Calculated properties

Formula & Symmetry & System & Theory & Result \\
\hline
BaSi$_{6}$ON$_{8}$ & Imm2 & - & hybrid DFT (HSE06) & magnetic moment 0.00 μB per atom \\
Sr4Ta2O9 & P-3c1 & temperature: 300, mass of: Sr, mass: 24.3 & Boltzmann equation in r²SCAN, with Sr's mass set to 24.3 & share of the lattice thermal conductivity that is tunnelling between modes at 300 K by the Boltzmann equation in r2SCAN, with one element's mass changed 25.81 %; share of the heat-carrying phonons' scattering that is by four-phonon collisions at 300 K by the Boltzmann equation in r2SCAN, with one element's mass changed 6.3 %; free path beyond which half of the heat is carried at 300 K by the Boltzmann equation in r2SCAN, with one element's mass changed 9.1 nm; lattice thermal conductivity along a at 300 K by the Boltzmann equation in r2SCAN, with one element's mass changed 2.61 W/(m K); lattice thermal conductivity along b at 300 K by the Boltzmann equation in r2SCAN, with one element's mass changed 2.61 W/(m K); lattice thermal conductivity along c at 300 K by the Boltzmann equation in r2SCAN, with one element's mass changed 2.89 W/(m K) \\